DFT results

Calculations on a surface Hf atom (bonded to 6 O, and to O of the adsorbate; 1.5 Å below the adsorbate-free surface's top heavy atom) beside the adsorbed product of the step O-ZnEt* + H2O → O-Zn(OH)* + C2H6 (earlier: ZnEt2 binds at O-H and loses Et as C2H6) on hydroxylated monoclinic HfO2(-111) surface (2.3 terminal OH/nm², 2.3 bridging OH/nm²) (adsorbed at an areal density of 0.76/nm²) with HSE06 ΔSCF on r2SCAN+rVV10 geometries (remark: its lab check passed, but had no case like this; the product may have lower forms; less sure for a transition metal in a compound) yield a Hf 4f7/2 core-level shift with respect to the substrate line of 0.14 eV.